DFT results

| Compound | Space group | System | Method | Remark | Result |
|---|---|---|---|---|---|
| 4H-carborundum | - | Co substitutional on Si, 4H polytype, hexagonal (h) Si site, charge +1, no free-carrier scattering, 1e20 defects/cm³ | PBEsol (partly with r2SCAN force constants) + T-matrix and Boltzmann transport | the same calculation in r2SCAN missed its lab check on dopants that give free carriers; from a small supercell, whose images affect the defect strongly | average defect scattering rate of 2 THz phonons from mass contrast alone 0.11 ns⁻¹; average defect scattering rate of 3 THz phonons from mass contrast alone 0.66 ns⁻¹; average defect scattering rate of 4 THz phonons from mass contrast alone 2.8 ns⁻¹; average defect scattering rate of 6 THz phonons from mass contrast alone 42 ns⁻¹; average defect scattering rate of 8 THz phonons from mass contrast alone 90 ns⁻¹; average defect scattering rate of 12 THz phonons from mass contrast alone 43 ns⁻¹ |
| α-Al2O3 | R-3c | H on O's site, charge -1, H relaxed off the site, like an interstitial beside a vacancy, no free-carrier scattering, 1e20 defects/cm³ | HSE06 (partly with r2SCAN force constants) + T-matrix and Boltzmann transport | the same calculation in r2SCAN missed its lab check on dopants that give free carriers | average defect scattering rate of 2 THz phonons from mass contrast alone 0.021 ns⁻¹; average defect scattering rate of 3 THz phonons from mass contrast alone 0.098 ns⁻¹; average defect scattering rate of 4 THz phonons from mass contrast alone 0.29 ns⁻¹; average defect scattering rate of 6 THz phonons from mass contrast alone 1.2 ns⁻¹; average defect scattering rate of 8 THz phonons from mass contrast alone 2.4 ns⁻¹; average defect scattering rate of 12 THz phonons from mass contrast alone 12 ns⁻¹ |
| IGZO | R3m, rhombohedral | Ca substitutional on Ga, ordered model, charge -1, no free-carrier scattering, 1e20 defects/cm³ | HSE06 (partly with r2SCAN force constants) + T-matrix and Boltzmann transport | the same calculation in r2SCAN missed its lab check on dopants that give free carriers; the real, disordered material conducts heat much less well | average defect scattering rate of 0.5 THz phonons from mass contrast alone 0.00095 ns⁻¹; average defect scattering rate of 1 THz phonons from mass contrast alone 0.015 ns⁻¹; average defect scattering rate of 1.5 THz phonons from mass contrast alone 0.074 ns⁻¹; average defect scattering rate of 2 THz phonons from mass contrast alone 0.21 ns⁻¹; average defect scattering rate of 3 THz phonons from mass contrast alone 0.33 ns⁻¹; average defect scattering rate of 4 THz phonons from mass contrast alone 1.8 ns⁻¹ |
| α-gallia | R-3c, rhombohedral | Ti substitutional on Ga, charge +1, no free-carrier scattering, 1e20 defects/cm³ | r2SCAN + T-matrix and Boltzmann transport | this method missed its lab check on dopants that give free carriers | average defect scattering rate of 1.5 THz phonons from mass contrast alone 0.023 ns⁻¹; average defect scattering rate of 2 THz phonons from mass contrast alone 0.079 ns⁻¹; average defect scattering rate of 3 THz phonons from mass contrast alone 0.51 ns⁻¹; average defect scattering rate of 4 THz phonons from mass contrast alone 3.0 ns⁻¹; average defect scattering rate of 6 THz phonons from mass contrast alone 10 ns⁻¹; average defect scattering rate of 8 THz phonons from mass contrast alone 15 ns⁻¹ |
| bixbyite indium sesquioxide | - | Na substitutional on In, C2-symmetric In site, neutral, 1e20 defects/cm³ | HSE06 (partly with r2SCAN force constants) + T-matrix and Boltzmann transport | the same calculation in r2SCAN missed its lab check | average defect scattering rate of 0.5 THz phonons from mass contrast alone 0.0091 ns⁻¹; average defect scattering rate of 1 THz phonons from mass contrast alone 0.14 ns⁻¹; average defect scattering rate of 1.5 THz phonons from mass contrast alone 0.64 ns⁻¹; average defect scattering rate of 2 THz phonons from mass contrast alone 1.9 ns⁻¹; average defect scattering rate of 3 THz phonons from mass contrast alone 9.3 ns⁻¹; average defect scattering rate of 4 THz phonons from mass contrast alone 32 ns⁻¹ |
| B4 zinc(II) oxide | - | Sc substitutional on Zn, charge +1, no free-carrier scattering, 1e20 defects/cm³ | HSE06 (partly with r2SCAN force constants) + T-matrix and Boltzmann transport | the same calculation in r2SCAN missed its lab check on dopants that give free carriers; the longest shear waves are probably too slow | average defect scattering rate of 0.5 THz phonons from mass contrast alone 0.0010 ns⁻¹; average defect scattering rate of 1 THz phonons from mass contrast alone 0.016 ns⁻¹ |